DFT results

Task: estimate the r2SCAN+rVV10 result for a bilayer of BiTeCl (Cl-Bi-Te from the bottom) on BiTeCl (Te-Bi-Cl from the bottom) with its upper layer shifted 5/6 of the cell's long diagonal from AbC CaB stacking (site labels read bottom to top with capitals for anions, AbC AbC stacking at 1/3) (remark: not checked against measurements).
Answer: bilayer energy minus that of the AbC AbC stacking sequence 56.05 meV per unit cell and interlayer separation measured between the facing planes of atoms 3.280 angstrom